Computed values

r2SCAN + spin-orbit coupling run on monoclinic AgHgVO₄ (space group C2, monoclinic), conduction electrons finished: thermoelectric power at 300 K and a carrier density of 1e+18 cm⁻³ = -546 uV/K, thermoelectric power at 300 K and a carrier density of 1e+19 cm⁻³ = -350 uV/K, thermoelectric power at 300 K and a carrier density of 1e+20 cm⁻³ = -166 uV/K, thermoelectric power at 300 K and a carrier density of 1e+21 cm⁻³ = -56 uV/K